Within HSE06+D3(BJ)//r2SCAN+rVV10, Ni_6 cluster on monolayer WS<sub>2</sub> (lowest-energy isomer identified, without surface reaction) (remark: the same calculation in r2SCAN+rVV10 missed its lab check) is found to have a mean adsorption energy per atom relative to free atoms (positive = exothermic) of 2.34 eV and an E_4 + E_2 − E<sub>N</sub> (adsorbed clusters, N the total number of atoms) of 0.33 eV.
Sb cluster with 4 atoms on a free-standing MoS<sub>2</sub> single layer containing V_S at one in 16 top S sites (lowest-energy isomer identified, without surface reaction) was studied in PBEsol (remark: the same calculation in r2SCAN+rVV10 missed its lab check; a cluster changed between flat and heaped in this method; the flat form isn't level), where its mean adsorption energy per atom relative to free atoms (positive = exothermic) equals 2.93 eV.
Within PBEsol, 3-atom Sn cluster on α-SiO<sub>2</sub>(101) (cristobalite) with a surface F density of 4.9 nm⁻² (lowest-energy isomer identified, without surface reaction) (remark: the same calculation in r2SCAN+rVV10 missed its lab check; the program warned about an electronic state) is found to have a mean adsorption energy per atom relative to free atoms (positive = exothermic) of 2.08 eV.
Within HSE06+D3(BJ)//r2SCAN+rVV10, indium cluster (n = 4) on a bare AlN(10-10) substrate (lowest-energy isomer identified, without surface reaction) (remark: the same calculation in r2SCAN+rVV10 missed its lab check) is found to have a mean adsorption energy per atom relative to free atoms (positive = exothermic) of 2.61 eV and an E_2 + E_2 − E<sub>N</sub> (adsorbed clusters, N the total number of atoms) of 1.13 eV.
Within rev-vdW-DF2, 3-atom Ni cluster on H-passivated Si(111) with one H per surface Si atom (lowest-energy configuration found, surface reaction allowed) (remark: the same calculation in r2SCAN+rVV10 missed its lab check; it reacts with the surface, and a lower structure may well be missing; the program warned about an electronic state) is found to have a mean adsorption energy per atom relative to free atoms (positive = exothermic) of 4.06 eV.
Within HSE06+D3(BJ)//r2SCAN+rVV10, a 4-atom Ni cluster on the bare m-HfO<sub>2</sub>(-111) surface (lowest-energy isomer identified, without surface reaction) (remark: the same calculation in r2SCAN+rVV10 missed its lab check) is found to have a mean adsorption energy per atom relative to free atoms (positive = exothermic) of 2.59 eV and an E_2 + E_2 − E<sub>N</sub> (adsorbed clusters, N the total number of atoms) of 0.68 eV.
Within rev-vdW-DF2, Ni_2 on hydroxylated α-Al<sub>2</sub>O<sub>3</sub>(0001) (15.3 bridging OH nm⁻²) (lowest-energy isomer identified, without surface reaction) (remark: the same calculation in r2SCAN+rVV10 missed its lab check; the program warned about an electronic state) is found to have a mean adsorption energy per atom relative to free atoms (positive = exothermic) of 2.10 eV.
a 2-atom Rh cluster on bare Si0.5Ge0.5(100), with buckled dimers (p(2×2)) (lowest form found, including any reaction with the surface) was studied in HSE06+D3(BJ)//r2SCAN+rVV10 (remark: the same calculation in r2SCAN+rVV10 missed its lab check; an atom lies within the surface; it reacts with the surface, and a lower structure may well be missing; the program warned about an electronic state), where its mean adsorption energy per atom relative to free atoms (positive = exothermic) equals 4.77 eV.
Within PBEsol, 6-atom Pt cluster on the Mo(110) surface (lowest-energy isomer identified, without surface reaction) (remark: the same calculation in r2SCAN+rVV10 missed its lab check; the program warned about an electronic state) is found to have a mean adsorption energy per atom relative to free atoms (positive = exothermic) of 7.13 eV.
Within PBEsol, 4-atom Pt cluster on the Pt(111) surface (lowest-energy isomer identified, without surface reaction) (remark: the same calculation in r2SCAN+rVV10 missed its lab check; the program warned about an electronic state) is found to have a mean adsorption energy per atom relative to free atoms (positive = exothermic) of 5.45 eV.
Within HSE06+D3(BJ)//r2SCAN+rVV10, a 4-atom Sn cluster on bare MgO(100) (lowest form found, unreacted with the surface) (remark: the same calculation in r2SCAN+rVV10 missed its lab check; the flat form isn't level) is found to have a mean adsorption energy per atom relative to free atoms (positive = exothermic) of 2.87 eV and an E_2 + E_2 − E<sub>N</sub> (adsorbed clusters, N the total number of atoms) of 1.72 eV.
Nb_6 on one layer of hexagonal BN (h-BN) (lowest-energy isomer identified, without surface reaction) was studied in PBEsol (remark: the same calculation in r2SCAN+rVV10 missed its lab check; the program warned about an electronic state), where its mean adsorption energy per atom relative to free atoms (positive = exothermic) equals 5.01 eV.
Cu_2 cluster on Ge(100)-(2×1) with H on both dimer atoms, one apiece (lowest-energy isomer identified, without surface reaction) was studied in HSE06+D3(BJ)//r2SCAN+rVV10 (remark: the same calculation in r2SCAN+rVV10 missed its lab check; rests on an intact structure that is metastable against reacting with the surface), where its mean adsorption energy per atom relative to free atoms (positive = exothermic) equals 2.00 eV.
3-atom Pt cluster on the Ag(111) surface (lowest-energy isomer identified, without surface reaction) was studied in PBEsol (remark: the same calculation in r2SCAN+rVV10 missed its lab check; the program warned about an electronic state), where its mean adsorption energy per atom relative to free atoms (positive = exothermic) equals 4.86 eV.
Sn_3 adsorbed on pristine β-Mo<sub>2</sub>N(001) (lowest-energy isomer identified, without surface reaction) was studied in PBEsol (remark: the same calculation in r2SCAN+rVV10 missed its lab check; the program warned about an electronic state), where its mean adsorption energy per atom relative to free atoms (positive = exothermic) equals 4.44 eV.
Mg_6 cluster on monolayer WSe<sub>2</sub> (lowest-energy isomer identified, without surface reaction) was studied in HSE06+D3(BJ)//r2SCAN+rVV10 (remark: the same calculation in r2SCAN+rVV10 missed its lab check; rests on an intact structure that is metastable against reacting with the surface), where its mean adsorption energy per atom relative to free atoms (positive = exothermic) equals 0.89 eV and its E_4 + E_2 − E<sub>N</sub> (adsorbed clusters, N the total number of atoms) equals 1.12 eV.
a 2-atom Pt cluster on TiN(111), with a full layer of NH in the places of the next N (lowest form found, unreacted with the surface) was studied in PBEsol (remark: the same calculation in r2SCAN+rVV10 missed its lab check; rests on an intact structure that is metastable against reacting with the surface; the program warned about an electronic state; an idealized termination), where its mean adsorption energy per atom relative to free atoms (positive = exothermic) equals 3.31 eV.
Within PBEsol, 2-atom Pt cluster on the Cu(100) surface (lowest-energy isomer identified, without surface reaction) (remark: the same calculation in r2SCAN+rVV10 missed its lab check; the program warned about an electronic state) is found to have a mean adsorption energy per atom relative to free atoms (positive = exothermic) of 5.74 eV.
a 2-atom Pt cluster on Ru(0001), with a full layer of H in fcc hollows (lowest-energy configuration found, surface reaction allowed) was studied in PBEsol (remark: the same calculation in r2SCAN+rVV10 missed its lab check; it reacts with the surface, and a lower structure may well be missing; the program warned about an electronic state), where its mean adsorption energy per atom relative to free atoms (positive = exothermic) equals 5.54 eV.
the Co_4 cluster on a 1T-PtSe<sub>2</sub> monolayer (lowest-energy isomer identified, without surface reaction) was studied in HSE06+D3(BJ)//r2SCAN+rVV10 (remark: the same calculation in r2SCAN+rVV10 missed its lab check; rests on an intact structure that is metastable against reacting with the surface; the flat form isn't level), where its mean adsorption energy per atom relative to free atoms (positive = exothermic) equals 2.07 eV and its E_2 + E_2 − E<sub>N</sub> (adsorbed clusters, N the total number of atoms) equals 1.11 eV.
Within PBEsol, a 4-atom Pt cluster on bare TaC(100) (lowest form found, unreacted with the surface) (remark: the same calculation in r2SCAN+rVV10 missed its lab check; the program warned about an electronic state) is found to have a mean adsorption energy per atom relative to free atoms (positive = exothermic) of 5.94 eV.
a supported Mn_5 cluster on bare c-TaN(100) with a distorted substrate (lowest-energy isomer identified, without surface reaction) was studied in r2SCAN+rVV10 (remark: this method missed its lab check; the slab's magnetism may be an artefact; a soft, vacancy-free slab, unlike the real crystal), where its mean adsorption energy per atom relative to free atoms (positive = exothermic) equals 2.80 eV.
Within rev-vdW-DF2, a 2-atom Pt cluster on monolayer 1T-SnS2 (lowest form found, including any reaction with the surface) (remark: the same calculation in r2SCAN+rVV10 missed its lab check; it reacts with the surface, and a lower structure may well be missing; the program warned about an electronic state) is found to have a mean adsorption energy per atom relative to free atoms (positive = exothermic) of 5.31 eV.